1. non-polar orthorhombic (Pbcn) HfO2 with Si on 6.25% of the cation sites and Sn on 6.25% of the cation sites, stress-free, one quasi-random Hf28Si2Sn2O64 cell: HSE06 on r2SCAN+rVV10 geometries (remark: not checked against measurements; the polar phase is strongly distorted) HOMO energy relative to the polar Pca2_1 phase, anion-aligned -0.17 eV, conduction band minimum relative to that of the polar Pca21 phase (aligned at the anions) -0.06 eV
2. monoclinic (P21/c) Hf0.75Zr0.25O2 with Ga on 6.25% of the cation sites and compensating vacancies on 1.56% of the O sites, stress-free, one quasi-random Hf23Zr7Ga2O63 cell: HSE06 on r2SCAN+rVV10 geometries (remark: not checked against measurements) HOMO energy relative to the polar Pca2_1 phase, anion-aligned 0.05 eV, conduction band minimum relative to that of the polar Pca21 phase (aligned at the anions) 0.23 eV
3. vacancy-compensated Tm-doped ZrO2 in the antipolar Pbca structure, 18.8% Tm on cation sites, 4.69% V_O on O sites, cell and ions relaxed to zero stress, single Zr26Tm6O61 SQS cell: HSE06 on r2SCAN+rVV10 geometries (remark: not checked against measurements; the polar phase is strongly distorted; a more distorted form of the stress-free antipolar phase is lower; 4f levels left out) HOMO energy relative to the polar Pca2_1 phase, anion-aligned -0.06 eV, conduction band minimum relative to that of the polar Pca21 phase (aligned at the anions) 0.02 eV
4. Pbcn-phase HfO2 with Mg and Ta substituting 3.12% and 6.25% of the cations, respectively, cell and ions relaxed to zero stress, single Hf29Ta2MgO64 SQS cell: HSE06 on r2SCAN+rVV10 geometries (remark: not checked against measurements) HOMO energy relative to the polar Pca2_1 phase, anion-aligned -0.29 eV, conduction band minimum relative to that of the polar Pca21 phase (aligned at the anions) 0.19 eV
5. antipolar orthorhombic (Pbca) HfO2 with Y on 6.25% of the cation sites and V on 6.25% of the cation sites, stress-free, one quasi-random Hf28Y2V2O64 cell: HSE06 on r2SCAN+rVV10 geometries (remark: not checked against measurements) HOMO energy relative to the polar Pca2_1 phase, anion-aligned -0.08 eV, conduction band minimum relative to that of the polar Pca21 phase (aligned at the anions) -0.09 eV
6. monoclinic ZrO2, space group P21/c, with Sc on 9.38% and V on 9.38% of cation sites, cell and ions relaxed to zero stress, single Zr26Sc3V3O64 SQS cell: HSE06 on r2SCAN+rVV10 geometries (remark: not checked against measurements) HOMO energy relative to the polar Pca2_1 phase, anion-aligned 0.04 eV, conduction band minimum relative to that of the polar Pca21 phase (aligned at the anions) 0.30 eV
7. P42/nmc tetragonal HfO2 containing 3.12% yttrium and 3.12% phosphorus on the metal sites, cell and ions relaxed to zero stress, single Hf30YPO64 SQS cell: HSE06 on r2SCAN+rVV10 geometries (remark: not checked against measurements) HOMO energy relative to the polar Pca2_1 phase, anion-aligned -0.26 eV, conduction band minimum relative to that of the polar Pca21 phase (aligned at the anions) 0.11 eV
8. Al:ZrO2 in the antipolar Pbca phase with 12.5% cation-site substitution and compensating vacancies on 3.12% of the O sublattice, dopants filling adjacent polar-phase (001) cation planes in turn, fully relaxed Zr28Al4O62 supercell: HSE06 on r2SCAN+rVV10 geometries (remark: not checked against measurements; the polar phase is strongly distorted) HOMO energy relative to the polar Pca2_1 phase, anion-aligned 0.01 eV, conduction band minimum relative to that of the polar Pca21 phase (aligned at the anions) -0.06 eV